Task: estimate the DFT-LDA result for a (010) slab of Pb₃Sn₂Se₂Te₃ in #44 (slab thickness = 6.3 Å).
Answer: electron affinity 3.5 eV

Task: estimate the r2SCAN meta-GGA result for a (112̄0) slab of GaAlPSb in #160 (slab thickness = 8.3 Å).
Answer: electron affinity 4.1 eV

Experimentally, SnS2 (P-3m1) has an electron affinity of 4.2 eV.
Task: estimate the r2SCAN+D3(BJ) result for a nanosheet of 4H-stannic sulfide in #186 (N = 4 layers).
Answer: electron affinity 5.4 eV

Q: What does PBE+D3(BJ) give for a sheet of monoclinic GaTe in C2/m (2 layers)?
A: The electron affinity is 3.9 eV.

Q: What does HSE06@PBE give for a nanosheet of As₂Sb₂SeS₅ (remark: doubtful)?
A: The electron affinity is 4.5 eV.

Task: estimate the DFT (PBEsol) result for a (112̄0) slab of Al₂PSb in #156 (slab thickness = 8.2 Å).
Answer: electron affinity 3.9 eV

Task: estimate the DFT (PBE) result for a nanosheet of molybdenum(IV) selenide (MoSe₂).
Answer: electron affinity 3.9 eV

Task: estimate the DFT (PBE) result for the (010) surface of MgSiP2 in Pna21 (8.1 Å film).
Answer: electron affinity 4.0 eV

Q: What does HSEsol give for a (110) slab of zircon-type thorium(IV) silicate (slab thickness = 5.0 Å)?
A: The electron affinity is 2.6 eV.

Task: estimate the DFT (PBEsol) result for a (0001) slab of β-tritin tetranitride in #176 (slab thickness = 5.2 Å).
Answer: electron affinity 5.6 eV

Task: estimate the r2SCAN+rVV10 result for a nanosheet of In₄TeSSe₂ in #8 (N = 2 layers) (remark: doubtful).
Answer: electron affinity 4.7 eV

Experimentally, TiO2 (phase not stated) has an electron affinity of 4.2 eV (approximate, solar cell photoanode).
Task: estimate the RPBE result for the (010) surface of baddeleyite-type TiO2 in P21/c (9.7 Å film).
Answer: electron affinity 1.7 eV

Q: What does PBE0@PBE give for a (100) slab of GaAl₃N₄ in #31 (slab thickness = 7.8 Å)?
A: The electron affinity is 2.5 eV.

Measurements on BN (cubic, F-43m) find an electron affinity of -0.3 eV.
Task: estimate the HSE06 hybrid DFT result for a nanosheet of boron nitride (BN) in #187 (N = 3 layers).
Answer: electron affinity 0.9 eV

Task: estimate the HSE06@PBE result for a (112̄0) slab of HfSiC₂ in #156 (slab thickness = 10.0 Å).
Answer: electron affinity 2.0 eV

Task: estimate the vdW-DF-cx result for a nanosheet of PbCdTe₂ in #160 (thickness 1 layer) (remark: doubtful).
Answer: electron affinity 4.5 eV